{"formula": "monoclinic ordered MnTa0.5Nb0.5O4", "sg": "P2", "xc": "DFT-PBEsol", "mass per unit volume [g/cm^3]": 6.609, "average nearest-neighbor distance [Å]": 1.907, "cell parameter a [Å]": 4.591, "lattice parameter b [Å]": 5.492, "c-axis length [Å]": 5.108, "lattice angle β of the conventional cell [deg]": 93.40}